Simulation summary

Compound  Space group  System  Functional  Atomic volume [A^3/atom]
Al₂SiS  I4̄2d, tetragonal  -  HSE06  21.6
Y₃PbN₂  P6₃/mmc, hexagonal  -  r2SCAN  18.9
In₈Ti₈ON₃  R3̄m, rhombohedral  -  r2SCAN  16.4
AgZrSc₂  Fm3̄m, cubic  -  r2SCAN  21.6
TiAlFeO₅  C2/m, monoclinic  -  r2SCAN+U  10.8
Bi₂OS₂  P4/nmm, tetragonal  -  rev-vdW-DF2  22.0
Cu₂Ba₃O₅  Immm, orthorhombic  -  r2SCAN  16.2
Ga₃₉Co₈Sc₈  I4/mmm, tetragonal  no spin  r2SCAN  16.0